DFT results

Task: estimate the r2SCAN+rVV10 result for a Cl atom (bonded to B; accepting 2 H bonds from O) of intact adsorbed BCl3 on β-Si3N4(0001) with 6.0 OH and 6.0 NH per nm² (coverage 0.67 per nm²) (remark: the surface is metastable, as it has a lower form; a bond of the surface opens).
Answer: chlorine–boron bond length 1.99 Å, closest H···acceptor contact distance in hydrogen bonds received from O–H groups 2.15 Å and vertical distance above the highest heavy atom of the adsorbate-free surface 1.6 Å

Task: estimate the r2SCAN+rVV10 result for a Cl atom (in BCl; bonded to B) of reacted BCl3 (split into BCl (on Ta) and 2 × Cl (on Ta)) on clean Ta(110) (adsorption density 0.81 nm⁻²) (remark: other products may be lower).
Answer: chlorine–boron bond length 1.77 Å and vertical distance above the highest heavy atom of the adsorbate-free surface 3.3 Å